DFT results

At the DFT (r2SCAN) level, a (10-12)-oriented surface of MAX-phase AlCr$_2$C shows a γ$_{surf}$ of 2.1 J/m2.
According to an optimally tuned hybrid (PBE-based), Sc$_4$Ca$_3$O$_9$ in R32, no. 155 has a calculated E$_g$^dir − E$_g$ (optimally tuned hybrid) of 0.00 eV, a tuned short-range Hartree–Fock exchange fraction of 26.4 % and a spatial spread of the Wannier orbital on which the hybrid functional is tuned of 1.13 Å².
According to DFT (r2SCAN), RhTc in P-6m2, no. 187 has an electrical resistivity due to phonon scattering at 300 K along the least resistive direction of 9.47 uOhm cm.
At the hybrid DFT (HSE06) level, SnHgS in Pmn2$_1$, no. 31 shows a mean atomic volume of 29 A^3/atom.
According to r²SCAN+rVV10, a (110)-oriented surface of Ni$_{13}$Co$_3$ in Im-3m, no. 229 has a γ$_{surf}$ of 2.9 J/m2.
At the DFT (r2SCAN) level, GaS in R3m shows a B$_0$ of 25 GPa. Measurements on GaS (P63/mmc) find a bulk modulus of 37 GPa.
At the DFT (r2SCAN) level, TlZnLi$_5$ in R3m, no. 160 shows a B$_0$ of 27 GPa.
At the DFT (r2SCAN) level, Cd$_2$MgTe$_3$ in Cmc2$_1$, no. 36 shows a ρ$_{calc}$ of 5.03 g/cm³, an E$_{compound}$ − E$_{competing}$ phases of 4 meV/atom and an E$_{coh}$ of 2.51 eV per atom.
According to r²SCAN, at 300 K with vibrations, AgCu$_3$ in P4/nmm, no. 129 has an equilibrium volume at 300 K (r2SCAN + phonons) of 13.15 A^3/atom.
According to DFT (r2SCAN), Sn$_2$CuY in P4/nmm, no. 129 has a ρ$_{calc}$ of 7.22 g/cm³, an E$_{compound}$ − E$_{competing}$ phases of 32 meV/atom, an E$_{coh}$ of 4.11 eV per atom and a density of states at the Fermi level of 0.45 per eV per atom.
At the hybrid DFT (HSE06) level, K2PdC2 in P-3m1 shows a net magnetization of 0.0 μB per atom.
According to DFT (r2SCAN), FeBi$_2$O$_6$ in P4$_2$/mnm, no. 136 has a mean atomic volume of 13 A^3/atom.